Calculated properties

Pt2CoNiGa2 (P-1)
functional: HSE06
remark: doubtful: it includes the strain energy of another functional's geometry
energy of mixing from PtNiGa and PtCoGa in the C2/m structure: -26.38 meV/atom